Q: What does r2SCAN on r2SCAN+rVV10 geometries give for a surface Ta atom (bonded to 10 Ta, and to Cl and Si of the adsorbate; 0.1 Å above the adsorbate-free surface's top heavy atom; Ta-Ta 2.82 to 3.39 Å, Ta-adsorbate Cl 2.64 Å, Ta-adsorbate Si 2.79 Å) beside reacted SiCl4 (split into ClSi (on Ta) and 3 × Cl (on Ta)) on Ta(110) (clean surface) (surface coverage 0.81 nm⁻²) (remark: other products may be lower)?
A: The Bader atomic charge q(Ta) in the electronic ground state is 0.33 e and the net Bader charge of the core-ionized tantalum atom, core-hole charge included is -0.40 e.